V_O + 1H defect complex in a-InGaZnO4 (3 K/ps quench), site-averaged by DD-PBE0 (remark: a learned potential made the glass; not checked against measurements; leaves out sites that trap nothing, so probably too deep for the whole film; some of its traps are shallow in r2SCAN, and may ionise in a larger cell) → (+/-) charge transition level below the CBM -0.35 eV, trap depth below E_C of the (+1/-1) level, after any downhill migration hop in each charge state -0.46 eV